Simulation summary

Calculations on W2MoN3 in No. 38 ((010) in-plane biaxial strain of -1.5%) with DFT-PBE (remark: doubtful) yield a total energy per atom referenced to zero strain of 11.48 meV/atom. With SCAN, we obtain for a 2D sheet of Sb2S3 (biaxial in-plane strain ε = +0.5%) a total energy per atom referenced to zero strain of 0.187 meV/atom and an avg. in-plane σ_2D (tension > 0) of 0.537 N/m. Calculations on γ-Nb4N3 in No. 139 ((100) in-plane biaxial strain of +2%) with PET-OMat-S (machine-learned potential) yield a total energy per atom referenced to zero strain of 17.09 meV/atom and a mean in-plane stress (negative in compression) of 10.54 GPa. With PET-OMat-S (machine-learned potential), we obtain for Cu2PbO2 in No. 15 ((001) in-plane biaxial strain of -1.5%) a total energy per atom referenced to zero strain of 1.657 meV/atom and a mean in-plane stress (negative in compression) of -1.074 GPa.